Calculated properties

Fe₃CoPt₂ (P3m1) by PBEsol -> E_form 0.07 eV atom⁻¹
SrGeTeS₆ (P3̄1m) by PBE -> E_form -0.29 eV atom⁻¹
BaSnO₂ (P4/nmm) by rev-vdW-DF2 -> E_form -1.89 eV atom⁻¹
AuGaH₄ (Cmmm) by LDA (remark: doubtful: it includes the strain energy of another functional's geometry) -> E_form 0.22 eV atom⁻¹
Sc₃GaO₆ (R32), R32 order with 50% unlike pairs by SevenNet-0 (machine-learned potential) -> E_form -3.12 eV atom⁻¹
WSiC₂ (P3m1) by PBE+SOC (remark: doubtful: it includes the strain energy of another functional's geometry) -> E_form 0.22 eV atom⁻¹
2H-SiC (P63mc) by PBE+D3(BJ) -> E_form -0.32 eV atom⁻¹; vs experiment: SiC (cubic, F-43m): formation enthalpy -66.9 kJ/mol (298 K)
NbCo₂Al (P4/mmm) by PBE -> E_form -0.36 eV atom⁻¹
Au₃Sn₃Si (Cm) by WC (remark: doubtful: it includes the strain energy of another functional's geometry) -> E_form -0.11 eV atom⁻¹
Li4WO4 (I4/m) by PBE -> E_form -1.97 eV atom⁻¹
CsRbGe2Cl6 (P4/mmm) by PBEsol -> E_form -1.38 eV atom⁻¹
Pd2AuAg (Pmm2) by SevenNet-0 (machine-learned potential) -> E_form -0.05 eV atom⁻¹
MoGeNi (I4mm) by MACE-MPA-0 (machine-learned potential) -> E_form -0.01 eV atom⁻¹
KNiN₃O₉ (P6̄c2) by PBE+U -> E_form -1.04 eV atom⁻¹
PtPdGeSi (Pmn2₁) by PBE -> E_form -0.53 eV atom⁻¹
ZnSnO₂ (P4mm) by r2SCAN+D3(BJ) (remark: doubtful: it includes the strain energy of another functional's geometry) -> E_form -1.24 eV atom⁻¹